hafnium (0001)/B-terminated zirconium diboride (0001) stack by r²SCAN+rVV10 → work of separation 8.25 J/m², metal–substrate work of adhesion Wa (not exceeding 2σ_metal) 4.33 J/m², contact angle θ 0 deg, metal–substrate distance 1.67 angstrom
orthorhombic AlInN₂ (100) [wurtzite (11-20)] deposited on orthorhombic phosphorus (010) by r²SCAN+rVV10 → work of separation 0.73 J/m², shortest distance across the interface 1.65 angstrom, interface dipole barrier -0.40 eV
aluminum (111)/lanthanum oxychloride (001) stack by r²SCAN+rVV10 (remark: this method failed a lab check: a work of adhesion's change between two substrates) → work of separation 0.28 J/m², metal–substrate work of adhesion Wa (not exceeding 2σ_metal) 0.28 J/m², contact angle θ 137 deg
hexagonal Y₅Ge₃ (101̄0) deposited on cubic LaMg₃ (110) by r²SCAN+rVV10 → work of separation 1.86 J/m², shortest distance across the interface 2.69 angstrom, contact potential difference Φ(Y₅Ge₃) − Φ(LaMg₃) 0.71 eV
rhombohedral calcium stannate (011̄2) deposited on rhombohedral Ba₂BiSbO₆ (0001) by r²SCAN+rVV10 → work of separation 1.21 J/m², shortest distance across the interface 2.13 angstrom, interface dipole barrier 1.09 eV
Fm-3m RbI(110) on F-43m GaN(110) by r²SCAN+rVV10 → work of separation 0.38 J/m², shortest distance across the interface 2.77 angstrom, interface dipole barrier -1.32 eV
Cu(001) on LiTaO3(10−10) (lithium niobate structure) by r²SCAN+rVV10 (remark: this method failed a lab check: a work of adhesion's change between two substrates) → work of separation 1.00 J/m², metal–substrate work of adhesion Wa (not exceeding 2σ_metal) 1.00 J/m², contact angle θ 120 deg
CuZn (110)/N-terminated ditantalum nitride (112̄1) stack by r²SCAN+rVV10 → work of separation 2.03 J/m², metal–substrate work of adhesion Wa (not exceeding 2σ_metal) 2.03 J/m², contact angle θ 75 deg, metal–substrate distance 1.49 angstrom
tetragonal Ti₄O₅ (001) deposited on rhombohedral PtCoO₂ (011̄2) by r²SCAN+rVV10 → work of separation 2.95 J/m², shortest distance across the interface 1.95 angstrom, contact potential difference Φ(Ti₄O₅) − Φ(PtCoO₂) -2.87 eV
orthorhombic Ag₂BaSnSe₄ (001) deposited on orthorhombic germanium selenide (100) by r²SCAN+rVV10 → work of separation 0.30 J/m², shortest distance across the interface 2.91 angstrom, interface dipole barrier 0.17 eV
rhombohedral calcium cyanamide (011̄2) deposited on rhombohedral KDyS₂ (101̄1) by r²SCAN+rVV10 → work of separation 0.44 J/m², shortest distance across the interface 2.39 angstrom, interface dipole barrier 0.17 eV
Fm-3m Au(111) on Fd-3m YIr2(111) by r²SCAN+rVV10 → work of separation 3.38 J/m², shortest distance across the interface 2.73 angstrom, contact potential difference Φ(Au) − Φ(YIr₂) 1.37 eV
tetragonal tin (100) deposited on trigonal zirconium diselenide (0001) by r²SCAN+rVV10 (remark: this method failed a lab check: work of separation) → work of separation 0.45 J/m²
tetragonal lanthanum oxychloride (001) deposited on tetragonal Mg₂NF (001) by r²SCAN+rVV10 → work of separation 0.61 J/m², shortest distance across the interface 2.77 angstrom, interface dipole barrier 0.92 eV
P63/mmc ZrNi3(10-10) on P3121 Se(10-10) by r²SCAN+rVV10 (remark: this method failed a lab check: work of separation) → work of separation 2.95 J/m²
cubic ScNi₂ (111) deposited on cubic cadmium selenide (110) by r²SCAN+rVV10 (remark: this method failed a lab check: work of separation) → work of separation 2.04 J/m²